| formula | space group | theory | result |
|---|---|---|---|
| Ca2Fe3O8 | P-1 | r²SCAN+U | mean Bader charge (Ca) 1.63 e; mean Bader charge (Fe) 1.93 e; mean Bader charge (O) -1.13 e |
| La3Co2Zn4 | C2/m | r²SCAN | mean Bader charge (La) 1.35 e; mean Bader charge (Co) -0.77 e; mean Bader charge (Zn) -0.62 e |
| Ti4V9 | R-3m | r²SCAN | mean Bader charge (Ti) 0.98 e; mean Bader charge (V) -0.43 e |
| K3ErSi2O7 | P63/mcm | r²SCAN | mean Bader charge (K) 0.85 e; mean Bader charge (Er) 2.26 e; mean Bader charge (Si) 3.31 e; mean Bader charge (O) -1.63 e |
| LaIr2Al3 | P6/mmm | r²SCAN | mean Bader charge (La) 1.41 e; mean Bader charge (Ir) -3.12 e; mean Bader charge (Al) 1.61 e |
| TbZnSn | P63/mmc | r²SCAN | mean Bader charge (Tb) 1.49 e; mean Bader charge (Zn) -0.40 e; mean Bader charge (Sn) -1.10 e |
| Rh2CuAl4 | P4/mmm | r²SCAN | mean Bader charge (Rh) -3.33 e; mean Bader charge (Cu) -0.62 e; mean Bader charge (Al) 1.82 e |
| Cs3KI4 | Cmmm | r²SCAN+rVV10 | mean Bader charge (Cs) 0.81 e; mean Bader charge (K) 0.85 e; mean Bader charge (I) -0.82 e |
| Y6Ni2Ga | Immm | r²SCAN | mean Bader charge (Y) 1.08 e; mean Bader charge (Ni) -2.06 e; mean Bader charge (Ga) -2.37 e |
| Sc10Ga3Te3 | P-62m | r²SCAN | mean Bader charge (Sc) 1.24 e; mean Bader charge (Ga) -2.29 e; mean Bader charge (Te) -1.86 e |
| Y2CuSi3 | P6/mmm | r²SCAN | mean Bader charge (Y) 1.65 e; mean Bader charge (Cu) -0.87 e; mean Bader charge (Si) -0.81 e |
| Sr2Cu2Ga | Immm | r²SCAN | mean Bader charge (Sr) 1.27 e; mean Bader charge (Cu) -0.84 e; mean Bader charge (Ga) -0.85 e |
| Na2AgInBr6 | R3 | r²SCAN+rVV10 | mean Bader charge (Na) 0.87 e; mean Bader charge (Ag) 0.56 e; mean Bader charge (In) 1.52 e; mean Bader charge (Br) -0.64 e |
| C26H24N2O4 | P-1 | r²SCAN+rVV10 | mean Bader charge (C) 0.19 e; mean Bader charge (H) 0.11 e; mean Bader charge (O) -1.25 e; mean Bader charge (N) -1.35 e |
| C13H10ClN3OS | P-1 | r²SCAN+rVV10 | mean Bader charge (C) 0.28 e; mean Bader charge (H) 0.17 e; mean Bader charge (O) -1.21 e; mean Bader charge (N) -1.33 e; mean Bader charge (S) 0.04 e; mean Bader charge (Cl) -0.25 e |
| Sr2CuSi | Amm2 | r²SCAN | mean Bader charge (Sr) 1.26 e; mean Bader charge (Cu) -1.07 e; mean Bader charge (Si) -1.44 e |